{"formula": "La2ZnSnS5", "sg": "Cmc21", "xc": "r2SCAN with spin–orbit coupling", "remark": "The undoped crystal's own electrons and holes change the coefficient by 10 μV/K or more up to 10¹⁹ per cm³ at 900 K, and the second set's often at heavier doping and lower temperature too. Those values hang on the gap, and on giving electrons and holes the same relaxation time. r2SCAN usually makes a gap too narrow. HSE06 gives these bands a gap of 1.09 eV", "undoped Seebeck coefficient (600 K) [μV/K]": -25, "undoped Seebeck coefficient (900 K) [μV/K]": -55}
{"formula": "SrAuScTe3", "sg": "P21/m", "xc": "HSE06 with spin–orbit coupling", "undoped Seebeck coefficient (900 K) [μV/K]": 13}